When the (11-20) hexagonal AgCo surface in P-6m2, No. 187 (d_slab = 6.8 Å) is calculated with GGA-PBE, the surface energy σ is 0.97 J/m^2. We ran r²SCAN on the (100) orthorhombic Co2MoSi2Ti surface in Pmn2_1, No. 31 (d_slab = 3.6 Å) (remark: doubtful: it includes the strain energy of another functional's geometry) and found that its surface energy σ is 2.82 J/m^2. We ran rSCAN on the (010) surface of Cd3ZnSe4 in Cm (4.2 Å film) (remark: doubtful: it includes the strain energy of another functional's geometry) and found that its surface energy σ is 0.28 J/m^2. When the (100) tetragonal BaMgSi surface in P4/nmm, No. 129 (d_slab = 4.6 Å) is calculated with GGA-PBEsol, the surface energy σ is 0.65 J/m^2. We ran GGA-PBE on the (001) monoclinic FeSTe surface in P2_1/c, No. 14 (d_slab = 8.9 Å) (remark: doubtful) and found that its surface energy σ is 0.37 J/m^2. When the (100) tetragonal rutile O2V surface (d_slab = 6.8 Å) is calculated with GGA-PBEsol, the surface energy σ is 0.78 J/m^2. We ran r²SCAN on the (110) t-LaO4V surface (d_slab = 7.9 Å) and found that its surface energy σ is 0.77 J/m^2. When the (100) tetragonal InN4Sc2Y surface in I4/mmm, No. 139 (d_slab = 7.0 Å) is calculated with RPBE (remark: doubtful: it includes the strain energy of another functional's geometry), the surface energy σ is 0.79 J/m^2. We ran PET-MAD-S 1.6 (machine-learned potential) on the (110) surface of cubic BAs in F-43m (13.5 Å film) and found that its surface energy σ is 1.60 J/m^2. We ran GGA-PBEsol on the (110) tetragonal Fe2NiRu surface in P4/mmm, No. 123 (d_slab = 6.3 Å) (remark: doubtful: the reference from which the result counts may be unsound) and found that its surface energy σ is 2.50 J/m^2. We ran MACE-MPA-0 (machine-learned potential) on the (001) B19 MoPt surface (d_slab = 14.7 Å) and found that its surface energy σ is 2.23 J/m^2. When the (11-20) trigonal CIn2O surface in P3m1, No. 156 (d_slab = 3.7 Å) is calculated with GGA-PBE, the surface energy σ is 0.71 J/m^2. When the (001) pseudobrookite-type MgO5Ti2 surface (d_slab = 15.0 Å) is calculated with GGA-PBEsol, the surface energy σ is 1.29 J/m^2. We ran Buckingham (force field) on the (001) orthorhombic O2Ti surface in Pnma, No. 62 (d_slab = 4.5 Å) and found that its surface energy σ is 0.73 J/m^2. As measured, O2Ti (rutile, P42/mnm) has a mean surface energy of 2.2 J/m² (surface enthalpy). When the (001) fcc Co surface (d_slab = 14.1 Å) is calculated with GGA-PBEsol (remark: doubtful: it includes the strain energy of another functional's geometry), the surface energy σ is 2.94 J/m^2. In the lab, Co (Fm-3m) shows a mean surface energy of 1.95 J/m² (solid-vapour, near melting point). We ran MACE-MPA-0 (machine-learned potential) on the (11-20) trigonal Co2Pd surface in P-3m1, No. 164 (d_slab = 3.9 Å) and found that its surface energy σ is 1.92 J/m^2. We ran revPBE on the (10-10) hexagonal Cd2MgSe3 surface in P6_3mc, No. 186 (d_slab = 11.3 Å) (remark: doubtful: it includes the strain energy of another functional's geometry) and found that its surface energy σ is 0.28 J/m^2. When the (10-10) hexagonal SZr surface in P6_3/mmc, No. 194 (d_slab = 11.6 Å) is calculated with PET-OMat-S (machine-learned potential), the surface energy σ is 1.00 J/m^2. We ran LDA on the (100) tetragonal Al3In surface in I4/mmm, No. 139 (d_slab = 4.2 Å) (remark: doubtful: it includes the strain energy of another functional's geometry) and found that its surface energy σ is 0.91 J/m^2. When the (11-20) surface of HfNbCN in R3m (4.7 Å film) is calculated with LDA, the surface energy σ is 3.47 J/m^2. We ran GGA-PBE on the (11-20) surface of CdZnSe2 in P3m1 (8.4 Å film) and found that its surface energy σ is 0.20 J/m^2. When the (10-10) trigonal MnPtTe2 surface in P-3m1, No. 164 (d_slab = 7.4 Å) is calculated with MACE-MPA-0 (machine-learned potential), the surface energy σ is 0.23 J/m^2. We ran WC on the (001) facet of keatite (O2Si) (d_slab = 9.1 Å) (remark: doubtful: it includes the strain energy of another functional's geometry) and found that its surface energy σ is 1.95 J/m^2. Experiment gives O2Si (amorphous) a mean surface energy of 0.27 J/m² (surface enthalpy). We ran r²SCAN on the (001) α-SiZr surface (d_slab = 7.9 Å) and found that its surface energy σ is 2.39 J/m^2.